Simulation summary

Formula	System	Theory	Remark	ΔE(∞), reactants and products each at infinite separation [eV]
N dangling bond (backed by two Si) near the interface of Si₃N₄ on Si(001)	0.4 Å into the Si from interface 1, total charge 0, reaction: N• + H2 → N-H + H	r2SCAN+rVV10	one path at one site in one model; the released atom ends up bonded, not free; not checked against measurements	0.75
In DB (neighbors: 2 P, 1 O) near the Al₂O₃/InP(001) interface (In-terminated InP)	0.4 Å into the InP from interface 2, the lower cation-terminated (001) face of InP against Al2O3, total charge 0, reaction: among the atoms of In• + HF, a step that breaks In-O, In-O, Al-O and O-H and forms In-O, In-O, In-O and O-H	LC-ωPBE	one path at one site in one model; not checked against measurements	0.55
an As dangling bond (backed by two Ga and one In) near the interface of Al2O3 on In0.5Ga0.5As(110)	1.0 Å into the In0.5Ga0.5As from interface 1, the upper (110) face of In0.5Ga0.5As against Al2O3, total charge 0, reaction: As• + H2 → As-H + H	RPBE	one path at one site in one model; the released atom ends up bonded, not free; not checked against measurements	2.95